Computed values

| formula | case | theory | remark | log10 of the reaction probability per collision from the gas (300 °C, if the layer doesn't block it) |
|---|---|---|---|---|
| the reaction Mo(N(CH3)2)4* → Mo(N(CH3)2)3* + N(CH3)2* on Mo(110) precovered with 5.7 CH3 per nm² | 1.75 nm² cell | harmonic transition-state theory on optB88-vdW//rev-vdW-DF2 | the same calculation in rev-vdW-DF2 missed its lab check on clean surfaces' barriers; any barrier to entering the layer is left out; may be too fast, as any rise to the separated fragments isn't counted | -7.4 |
| transfer of one iodine atom from CH3CH2I* to the surface, leaving C2H5*, on Ru(0001) initially covered with 1.9 Cp rings/nm² | slab cell with a surface area of 1.59 nm² | harmonic transition-state theory on optB88-vdW//rev-vdW-DF2 | the same calculation in rev-vdW-DF2 missed its lab check on clean surfaces' barriers; any barrier to entering the layer is left out; further bonds break past the saddle | 0.0 |